Calculated properties

Within DFT (LDA), TiTaSi4 [F222] is found to have a near-Fermi-level density of states (DOS, window half-width ≈ 0.2 eV) of 0.249 states/eV per atom.
cubic LaFeO3 was studied in WC, where its near-Fermi-level density of states (DOS, window half-width ≈ 0.2 eV) equals 0.491 states/eV per atom, its spin polarization ratio near the Fermi energy equals -58.23 % and its highest spin magnetic moment among all atomic sites equals 2.514 Bohr magnetons. In experiments on LaFeO3 (Pnma), the ordered moment is 4.6 μB (for Fe).
Within PW91, hcp Cd [P6_3/mmc] (at a pressure of 3 GPa) is found to have a near-Fermi-level density of states (DOS, window half-width ≈ 0.2 eV) of 0.219 states/eV per atom and a ⟨vF⟩ of 14.12 10⁵ m/s.
Pt3Se4Te2 [P3m1] (+2% biaxial strain in the (0001) plane, other dimensions held) was studied in rev-vdW-DF2, where its near-Fermi-level density of states (DOS, window half-width ≈ 0.2 eV) equals 0.347 states/eV per atom, its strain energy equals 11.55 meV/atom and its avg. in-plane stress (+ = tension) equals 4.073 GPa.
Within LAK, Ta3Al5 [Pmmm] (+1% biaxial strain in the (001) plane) is found to have a near-Fermi-level density of states (DOS, window half-width ≈ 0.2 eV) of 0.449 states/eV per atom.
Within DFT (LDA), ordered SnGeS1.5Se1.5 [C2/m] is found to have a near-Fermi-level density of states (DOS, window half-width ≈ 0.2 eV) of 0.386 states/eV per atom.
Mn3Co4Ni [Amm2] was studied in DFT-PBEsol, where its near-Fermi-level density of states (DOS, window half-width ≈ 0.2 eV) equals 1.630 states/eV per atom.
Within DFT (r2SCAN), BaPbZrNbO6 [Pmm2] is found to have a near-Fermi-level density of states (DOS, window half-width ≈ 0.2 eV) of 0.297 states/eV per atom.
PtSeTe [P3m1] (+1.2% uniaxial strain parallel to [11-20]) was studied in DFT-PBEsol, where its near-Fermi-level density of states (DOS, window half-width ≈ 0.2 eV) equals 0.332 states/eV per atom, its strain energy equals 1.165 meV/atom and its tension-positive uniaxial stress equals 1.488 GPa.
NaSb [P4/mmm] was studied in WC, where its near-Fermi-level density of states (DOS, window half-width ≈ 0.2 eV) equals 0.306 states/eV per atom and its ⟨vF⟩ equals 11.72 10⁵ m/s.
YCoGa5 [P4/mmm] (at a pressure of 6 GPa) was studied in DFT-PBE, where its near-Fermi-level density of states (DOS, window half-width ≈ 0.2 eV) equals 0.263 states/eV per atom.
Within optB88-vdW, NbWS4 [Cm] (-4.5% uniaxial strain parallel to [010]) is found to have a near-Fermi-level density of states (DOS, window half-width ≈ 0.2 eV) of 0.534 states/eV per atom, a strain energy of 25.92 meV/atom and a tension-positive uniaxial stress of -9.973 GPa.
HfSiCSn [Pmm2] (on the lattice of GeSiCSn) was studied in DFT-PBE, where its near-Fermi-level density of states (DOS, window half-width ≈ 0.2 eV) equals 0.775 states/eV per atom and its ⟨vF⟩ equals 3.059 10⁵ m/s.
Within DFT-PBEsol, CaCeFe2O6 [R32] (at a pressure of 2 GPa) is found to have a near-Fermi-level density of states (DOS, window half-width ≈ 0.2 eV) of 0.836 states/eV per atom, a spin polarization ratio near the Fermi energy of -67.90 % and a highest spin magnetic moment among all atomic sites of 2.471 Bohr magnetons.
Within DFT (LDA), RuCu [P-6m2] is found to have a near-Fermi-level density of states (DOS, window half-width ≈ 0.2 eV) of 1.177 states/eV per atom and a ⟨vF⟩ of 3.856 10⁵ m/s.
TiSi [Cmmm] ((001)-plane biaxial strain: +0.75%) was studied in DFT-PBE, where its near-Fermi-level density of states (DOS, window half-width ≈ 0.2 eV) equals 0.570 states/eV per atom, its strain energy equals 1.026 meV/atom and its avg. in-plane stress (+ = tension) equals 1.461 GPa.
Within revPBE, Ag7Cd [Cmmm] ((010)-plane biaxial strain: +2%) is found to have a near-Fermi-level density of states (DOS, window half-width ≈ 0.2 eV) of 0.258 states/eV per atom.
Fe2MnPtB4 [Pm] was studied in SCAN, where its near-Fermi-level density of states (DOS, window half-width ≈ 0.2 eV) equals 0.479 states/eV per atom, its spin polarization ratio near the Fermi energy equals -15.57 % and its highest spin magnetic moment among all atomic sites equals 2.181 Bohr magnetons.
SnMoS4 [Cm] (ε_biax = -4.5% in the (100) plane, all other strains zero) was studied in revPBE, where its near-Fermi-level density of states (DOS, window half-width ≈ 0.2 eV) equals 0.346 states/eV per atom.
Within rev-vdW-DF2, TaAg3 [Pm-3m] (ε = +3% along [111], all other strain components zero) is found to have a near-Fermi-level density of states (DOS, window half-width ≈ 0.2 eV) of 1.936 states/eV per atom.
Within DFT-PBEsol, ordered CuSe0.25Te0.75 [P-6m2] (remark: doubtful) is found to have a near-Fermi-level density of states (DOS, window half-width ≈ 0.2 eV) of 0.418 states/eV per atom.
Within PBE+rVV10L, InGaSe3 [P6_3/mmc] (lattice fixed to that of InGaS3) (remark: doubtful) is found to have a near-Fermi-level density of states (DOS, window half-width ≈ 0.2 eV) of 0.022 states/eV per atom.
ordered Hf0.25Zr0.75 [P6_3/mmc] ((0001)-plane biaxial strain: -1.6%) was studied in DFT-PBEsol, where its near-Fermi-level density of states (DOS, window half-width ≈ 0.2 eV) equals 0.962 states/eV per atom and its avg. in-plane stress (+ = tension) equals -2.844 GPa.
PtNi3Si4 [Pm] was studied in DFT-PBEsol, where its near-Fermi-level density of states (DOS, window half-width ≈ 0.2 eV) equals 0.275 states/eV per atom.